DD-RSH-CAM gives a manganese interstitial in silicon carbodiimide nitride (#41) a distance from the Mn atom to its nearest neighbour, N (charge +2) of 2.19 Å, a distance from the Mn atom to its nearest neighbour, N (charge +1) of 2.09 Å, a distance from the Mn atom to its nearest neighbour, C (charge 0) of 2.04 Å, a distance from the Mn atom to its nearest neighbour, C (charge -1) of 2.05 Å, a distance from the Mn atom to its nearest neighbour, C (charge -2) of 2.06 Å and a distance from the Mn atom to its nearest neighbour, C (charge -3) of 2.05 Å.